Sr2NbN3 in C2/c, (0 1 0) slab, outermost layer 2 Sr, subsurface 2 N | r2SCAN meta-GGA | surface energy: 0.8 J/m2
SrCrP2O7 in P21/c | r2SCAN+U | energy above hull: 0.0 meV/atom | density: 3.68 g/cm³
TbCr4Al8 in I4/mmm, (1 1 0) slab, outermost layer 2 Cr, subsurface 2 Al | r2SCAN meta-GGA | work function: 4.1 eV
In2Se5 in I4/m, (110) surface, ending in half a plane of Se over Se and In2Se2 | r2SCAN+rVV10 | outer atoms move out from slab middle (Se): -0.52 Å
La2FeSi in R3m | r2SCAN+rVV10 | layer thickness between outermost nuclei: 3.70 Å | layer strain when freed: 0.8 % | layer spacing in the crystal: 7.66 Å | shortest contact between layers: 4.35 Å
hexagonal GaN, fluorine–vacancy complex (F_i–V_Ga) | HSE06 hybrid DFT (remark: v_Ga–F_i can rearrange into a lower defect; another spin is within 0.1 eV) | net spin moment (charge +1): 1 μB
BaMg6Ag4 in P-6m2, (10-10) surface, ending in Ba over Mg | r2SCAN meta-GGA | work function: 2.3 eV
BaCaVO(PO4)2 in P21/c, (1 0 0) slab, outermost layer a half layer of O, subsurface a half layer of O and O | r2SCAN+U | outer atoms move out from slab middle (O): -0.32 Å
γ-TaON, neutral vacancy on the oxygen sublattice, Wyckoff position 4i (0.36, 0, 0.79), O-rich limit | r2SCAN meta-GGA | unrelaxed formation energy: 6.23 eV | change of net moment: 0.0 μB
polar orthorhombic ZrO2, lanthanum substituting for zirconium, under the most favorable growth conditions for the defect | r2SCAN with HSE06 band edges | formation energy with Fermi level in mid gap: 0.77 eV
BaIn2Se4 in Fddd, In vacancy, site 32h at 0.09 0.3 0.25 | r2SCAN+rVV10 with HSE06 band edges | transition level above valence band (+2/+1): 0.22 eV | transition level below conduction band (+2/+1): 2.45 eV | transition level above valence band (+1/-1): 1.22 eV | transition level below conduction band (+1/-1): 1.45 eV | transition level above valence band (-2/-3): 2.02 eV | transition level below conduction band (-2/-3): 0.66 eV
ScAlCO in P63mc, silicon substituting for aluminum | DD-RSH-CAM | transition level above valence band (+1/0): 2.47 eV | transition level below conduction band (+1/0): 0.02 eV
BaAgAsS3 in C2/m, (001) surface, ending in Ba over AsS2, from the bulk band edges | r2SCAN+rVV10 | electron affinity: 3.1 eV
NbFeGe in Amm2, (0 1 1) slab, outermost layer NbFeGe, subsurface Fe | r2SCAN meta-GGA | work function: 4.4 eV
Ba5Si2N6 in P212121, Al on Si's site, site 4a at 0.19 0.38 0.15 | r2SCAN with HSE06 band edges | emission width at 300 K (electron capture at charge 0): 0.39 eV
LaIn3 in Pm-3m, (1 1 0) slab, outermost layer LaIn, subsurface 2 In | r2SCAN meta-GGA | work function: 3.0 eV
SrAu6In4 in P-6, (11-20) slab, outermost layer a half layer of In, subsurface In and Au and, on the other side, outermost layer a half layer of In, subsurface SrIn | r2SCAN meta-GGA | mean surface energy: 0.69 J/m² | mean tensile surface stress averaged over directions: 0.7 N/m
C10H10Na2O8S2 in P21/c, H vacancy, site 4e at 0.32 0.24 0.87 | r2SCAN+rVV10 with HSE06 band edges | zero phonon line (hole capture at charge -1): 3.34 eV | relaxation energy (hole capture at charge -1): 0.88 eV | mean phonon energy (hole capture at charge -1): 105 meV | classical barrier to nonradiative capture (hole capture at charge -1): 1.72 eV | emission peak if radiative (hole capture at charge -1): 2.46 eV | emission width at 300 K (hole capture at charge -1): 0.73 eV
HfZrO4 in Pc, tantalum–strontium complex (Ta_Hf–Sr_Hf), long-range-ordered alloy | r2SCAN meta-GGA (remark: some electrons of Sr_Hf–Ta_Hf(-5) may be the host's own; Sr_Hf–Ta_Hf(-5) may not be converged) | transition level above valence band (-3/-5): 4.59 eV
BaMg5Ag2 in Immm, (1 0 3) slab, outermost layer Ag, subsurface BaMg5 | r2SCAN meta-GGA | work function: 3.3 eV
Ga3AlN4 in P-43m, (1 1 0) slab, outermost layer Ga2N2, subsurface GaAlN2 and, on the other side, outermost layer GaAlN2, subsurface Ga2N2 | r2SCAN meta-GGA | mean surface energy: 2.15 J/m² | filled surface states above valence top: 0.23 eV | empty surface states below conduction bottom: 0.18 eV | mean tensile surface stress averaged over directions: -0.7 N/m
A15 V3Au in Pm-3n, (100) surface, ending in V over V2Au | r2SCAN meta-GGA | work function: 3.9 eV
Li2C6H4O8S2·2H2O in P-1, chlorine substituting for oxygen, 2i, frac. coords. 0.11 0.86 0.65, atomic μ fixed by the host's decomposition phases | r2SCAN+rVV10 with HSE06 band edges | formation energy with Fermi level at valence band top (charge +1): 0.32 eV | formation energy with Fermi level at valence band top (charge 0): 2.40 eV | formation energy with Fermi level at valence band top (charge -1): 5.27 eV
Gd3ZnAlS7 in P63, (10-10) slab, outermost layer a half layer of Zn, subsurface S, from the bulk band edges | r2SCAN meta-GGA | ionization energy: 6.1 eV
Ag3P11 in Cm, (2 0 -1) slab, outermost layer 2 P, subsurface Ag, from the bulk band edges | r2SCAN meta-GGA | electron affinity: 3.8 eV
In2S3 in R-3c, (10-11) slab, outermost layer S, subsurface In | r2SCAN meta-GGA | outer atoms move out from slab middle (S): 0.14 Å
SrS2 in I4/mcm, (1 0 0) slab, outermost layer a half layer of Sr, subsurface S, from the bulk band edges | r2SCAN meta-GGA | electron affinity: 2.1 eV
Bi8Te3 in R-3m, (0001) slab, outermost layer Te, subsurface Bi and, on the other side, outermost layer Bi, subsurface Bi, Bi, Bi and Bi | r2SCAN+rVV10 | mean surface energy: 0.23 J/m² | mean tensile surface stress averaged over directions: 0.6 N/m
Ba2CaUO6 in C2/m, V on U's site | r2SCAN with HSE06 band edges | zero phonon line (electron capture at charge 0): 2.86 eV | relaxation energy (electron capture at charge 0): 1.02 eV | mean phonon energy (electron capture at charge 0): 51 meV | lower bound on the Huang Rhys factor (electron capture at charge 0): 20.2 | classical barrier to nonradiative capture (electron capture at charge 0): 0.83 eV | emission peak if radiative (electron capture at charge 0): 1.84 eV
Ca3B2N4 in Pnnm, oxygen substituting for nitrogen, 4g (0.44, 0.73, 0) | r2SCAN with HSE06 band edges (remark: further charges may be stable) | unpaired electrons (charge +1): 0.00 | unpaired electrons (charge 0): 1
delafossite LaCuO2 in R-3m, Co on Cu's site | r2SCAN with HSE06 band edges | transition level above valence band (+1/0): 1.24 eV | transition level below conduction band (+1/0): 2.62 eV | transition level above valence band (0/-2): 3.60 eV | transition level below conduction band (0/-2): 0.27 eV
NbSb2 in C2/m, (0 0 1) slab, outermost layer Sb, subsurface Nb | r2SCAN meta-GGA | surface energy: 1.2 J/m2